Simulation summary

According to MACE-MPA-0 (machine-learned potential), Ta3Al5 [Pmmm, #47] (remark: without LO-TO splitting) has a highest zone-center phonon of 350 cm-1.
At the AM05 level, TiSnS4 [P222_1, #17] (remark: doubtful: it includes the strain energy of another functional's geometry) shows a formation energy of -0.6 eV/atom.